Computed values

| crystal | space group | case | method | remark | interatomic distance for the most elongated W–W neighbor pair under 10% tensile strain [Å] | interatomic distance for the most elongated W–W neighbor pair under 11.2% tensile strain [Å] | interatomic distance for the most elongated W–W neighbor pair under 12.5% tensile strain [Å] | interatomic distance for the most elongated W–W neighbor pair under 15% tensile strain [Å] | interatomic distance for the most elongated W–W neighbor pair under 17.5% tensile strain [Å] | interatomic distance for the most elongated W–W neighbor pair under 20% tensile strain [Å] |
|---|---|---|---|---|---|---|---|---|---|---|
| W | Im3̄m, #229 | ordered alloy with S substituting for 1 of 16 W atoms, neutral W₁₅S supercell, space group P4mm, uniaxial tension along [100], all other stress components relaxed | r²SCAN | the cell distorts with no load, and only one orientation of that was followed | 3.543 | 3.619 | 3.701 | 3.856 | 3.978 | 4.067 |